At the B3LYP level, Bi substituting for Ge (site 1 of 5) in Ge5SiN8 (Pm) (1 in 10) (remark: doubtful: a missing or small moment may come from starting with too little spin, or none) shows a theoretical maximum gap around the Fermi energy of 1.523 eV, a net spin magnetization integrated over the cell of 0.000 μB and a highest spin moment of any atom of 0.000 μB. At the hybrid DFT (HSE06) level, Fe substituting for Si in SiSe2 (C2/c) (1 in 12) (remark: doubtful) shows a theoretical maximum gap around the Fermi energy of 1.210 eV. Measurements on undoped SiSe2 (phase not stated) find a band gap of 2.4 eV.